compound; space group; theory; twice the first moment of the Eliashberg function α²F(ω) [meV²]; logarithmically averaged phonon energy ħω_log [meV]
LiLu2S3 (lithium lutetium sulfide); Immm, no. 71; GGA-PBEsol; 144; 16.0
MgAg2Zn intermetallic; Fm-3m, no. 225; GGA-PBEsol; 65; 10.4
NaAuIn2; Cmcm; GGA-PBEsol; 45; 8.5
rock-salt LuBi; Fm-3m, no. 225; GGA-PBEsol; 19; 10.1
RhH2; Fm-3m; GGA-PBEsol; 1529; 29.5